DFT results

Crystal	Case	Functional	Remark	Smallest bonded Al–Ni distance [angstrom]	Longest Al-Ni bond distance [angstrom]	Shortest Al–Al bond length [angstrom]	Longest Al–Al bond length [angstrom]	Bond length between surface Al and adsorbate Zn [angstrom]
clean NiAl(110) surface	surface Al atom (bonded to 6 Ni and 4 Al, and to Zn of the adsorbate; level with the adsorbate-free surface's top heavy atom; one of 2 alike) beside intact adsorbed ZnMe2, coverage 1.08 per nm²	r²SCAN+rVV10	at best metastable, as a reacted form is lower	2.49	2.59	2.85	2.93	2.69